Calculated properties

Formula  Space group  Case  Method  Remark  Result
AlPd2Sr(10-10) surface  R-3m  10.0 Å film  optB88-vdW  doubtful  density of states within about 0.2 eV of the Fermi level 0.498 states/eV per atom
CsRbHOCl  Cm  -  MACE-MPA-0 (machine-learned potential)  doubtful  formation energy -1.7 eV/atom